Task: estimate the r2SCAN result for Rb2KTcO4 (I-4).
Answer: lattice parameter along the a axis 6.396 Å, c-axis lattice parameter 7.862 Å, crystal density 3.841 g/cm³ and average nearest-neighbor distance ⟨d_NN⟩ 2.168 Å